Computed values

When the H(i)–Pt(Si) complex in Si-I (μ_tot(q = 0) = 1 μB, μ_tot(q = -1) = 0 μB) is calculated with HSE06 (remark: the spin is unsure), the (0/-1) CTL above the VBM is 0.68 eV and the (0/-1) CTL below the CBM is 0.46 eV.

When a C atom (in C6H17HfN2; bonded to 3 H and N; one of 2 alike) of the adsorbed product of the step O-Hf(NEtMe)3* → O-HfH(NEtMe)2* + MeN=CHMe (earlier: Hf(NEtMe)4 binds at O-H and loses NEtMe as HNEtMe) on HfO2(-111) (monoclinic, hydroxylated, 2.3 terminal OH nm⁻² + 2.3 bridging OH nm⁻²) (areal coverage of 0.76 per square nanometer) is calculated with r2SCAN ΔSCF on r2SCAN+rVV10 geometries (remark: not checked against measurements; the product may have lower forms), the C 1s core-level shift relative to C bonded to 3 H and one N in gas-phase Hf(NEtMe)4 is -0.20 eV, the initial-state term ΔE_init of the C 1s binding-energy shift from C with 3 H and one N as nearest neighbours in Hf(NEtMe)4 vapour is 0.49 eV and the final-state contribution to the C 1s core-level shift relative to C bonded to 3 H and N in gas-phase Hf(NEtMe)4 is -0.69 eV.

When an In atom (with a share of the trapped electrons; neighbours O at 2.16, 2.30, 2.33 and 2.42 Å; nearest metal Zn at 2.66 Å; 3.46 Å from the defect) at interstitial H (charge -1; as a hydroxyl; nearest metals Zn at 2.3 Å, Zn at 2.6 Å, Zn at 2.6 Å, In at 2.7 Å and Zn at 2.9 Å) in a-InGaZnO4 (cooling rate 3 K/ps) is calculated with r2SCAN (remark: not checked against measurements; a learned potential made the glass; metals trap two of the electrons, and in HSE06 such forms are almost never as stable as charge +1; includes a lasting rearrangement of the glass; without the cell's charged background, about 0.2 eV higher per unit of positive charge; with the core hole its sign may differ), the initial-state In 1s core-level binding energy shift relative to the In average in the defect-free film is 0.47 eV and the initial-state ΔBE(In 1s) vs. the same atom without the defect is 0.73 eV.

We ran r2SCAN on H interstitial in an electrode/dielectric/electrode stack of amorphous Al2O3 between TiN(001) (N = 8.6×10¹³ cm⁻², inside the electrode at 3.6 Å from interface 2) (remark: one site in one model; only its sign was checked against measurements) and found that its Δφbn (positive if EWF rises) is 0.02 eV.